When substitutional Fe on the Al site at the As-core 90° Shockley partial in cubic aluminum arsenide (AlAs) (F-43m) (Burgers vector 1/6⟨112⟩, line along ⟨110⟩, glide plane (111), core structure: glide set, with the double-period reconstruction, one defect per 16.1 Å of line) is calculated with r²SCAN, the distance from Fe to its nearest atom (at the core, charge -1) is 2.46 Å, the Löwdin charge of Fe (at the core, charge -1) is 0.97 e, the Hirshfeld moment of Fe (at the core, charge -1) is 3.37 μB, the distance of its best site from the core's centre (charge -1) is 0.8 Å and the excess Voronoi volume of its best site in the clean core (charge -1) is 2.6 %.